First-principles data

initially bare tetragonal SrTiO3(001), TiO2-ended, after replacing 9.9 O per nm² by S, 1.21 nm² cell; r2SCAN+rVV10 (remark: a rebuilt layer, which a real surface needn't reach); change in vacuum level on surface modification, aligned to the potential in the slab interior: 0.90 eV
fluorinated bixbyite Y2O3(111), with 3.1 bridging F per nm², after adsorbing 1.0 HF per nm², 1.94 nm² cell; RPBE//r2SCAN+rVV10; change in vacuum level on surface modification, aligned to the potential in the slab interior: -0.28 eV
a rearranged form of bare β-Si3N4(0001), after adsorbing 12.0 Cl per nm², 1.50 nm² cell; rev-vdW-DF2//r2SCAN+rVV10 (remark: a rebuilt layer, which a real surface needn't reach); change in vacuum level on surface modification, aligned to the potential in the slab interior: 0.45 eV
clean anatase TiO2(001) with 5.5 O/nm² exchanged for S, 1.28 nm² cell; r2SCAN+rVV10 (remark: the starting surface has a lower form); change in vacuum level on surface modification, aligned to the potential in the slab interior: 1.36 eV
Si(111), with one F on each top Si atom, after adsorbing 3.5 F per nm², 1.15 nm² cell; RPBE//r2SCAN+rVV10 (remark: a rebuilt layer, which a real surface needn't reach; r2SCAN+rVV10 missed its lab check on level shifts); change in vacuum level on surface modification, aligned to the potential in the slab interior: -0.28 eV
O adsorbed at 6.3 per nm² on Ge(100)-(2×1) with one Cl terminating each dimer atom, 1.28 nm² cell; HSE06//r2SCAN+rVV10 (remark: a rebuilt layer, which a real surface needn't reach; r2SCAN+rVV10 missed its lab check on level shifts); change in vacuum level on surface modification, aligned to the potential in the slab interior: -0.01 eV
HF-covered 4H-SiC(11-20) (3.7 HF per nm², starting from the bare surface), 1.07 nm² cell; HSE06//r2SCAN+rVV10 (remark: r2SCAN+rVV10 missed its lab check on level shifts); change in vacuum level on surface modification, aligned to the potential in the slab interior: 0.18 eV
initially bare Si0.5Ge0.5(100), with buckled dimers (p(2×2)), after adsorbing 1.6 O per nm², 1.23 nm² cell; RPBE//r2SCAN+rVV10 (remark: a rebuilt layer, which a real surface needn't reach; one random arrangement of the alloy; r2SCAN+rVV10 missed its lab check on level shifts); change in vacuum level on surface modification, aligned to the potential in the slab interior: 0.16 eV
(1-102) surface of α-Al2O3 with 0.8 HBr per nm² adsorbed on the clean surface, 1.22 nm² cell; r2SCAN+rVV10; change in vacuum level on surface modification, aligned to the potential in the slab interior: 0.54 eV
initially clean Cu2O(111) with 2.4 adsorbed HBr molecules per nm², 1.24 nm² cell; HSE06//r2SCAN+rVV10 (remark: a rebuilt layer, which a real surface needn't reach); change in vacuum level on surface modification, aligned to the potential in the slab interior: 0.43 eV
initially bare α-MoO3(010), after adsorbing 10.8 HF per nm², 1.29 nm² cell; RPBE//r2SCAN+rVV10 (remark: a rebuilt layer, which a real surface needn't reach; the slab may be too thin); change in vacuum level on surface modification, aligned to the potential in the slab interior: -0.68 eV
GaN(10-10) terminated by one F per top Ga and one H per top N, with 3.0 N/nm² substituted by 3 F apiece, 0.99 nm² cell; HSE06//r2SCAN+rVV10 (remark: a rebuilt layer, which a real surface needn't reach); change in vacuum level on surface modification, aligned to the potential in the slab interior: 0.42 eV